First-principles data

Ag2HgSiSe4 (I-42m) by hybrid DFT (HSE06) → theoretical Eg (direct) 1.00 eV